Computed values

According to HSE06 on r²SCAN geometries, heavily doped GaAs (F-43m) with 3.12% substitution of Ga by Sc ([Sc] = 6.9×10²⁰ cm⁻³) (periodic array of neutral dopants, at the undoped r2SCAN lattice, no spin-orbit coupling) (remark: not checked against measurements) has a centroid of the lowest Sc d-derived conduction-band level above the VBM of 2.21 eV, a minimum energy of the lowest Sc d level in the CB, measured from the valence band maximum of 2.21 eV, an upper edge of the lowest Sc d resonance inside the conduction band, referenced to the VBM of 2.21 eV, a fractional occupation of the lowest Sc d level in the CB of 0.0 % and a fraction on Sc of the lowest Sc d level in the conduction band of 40 %.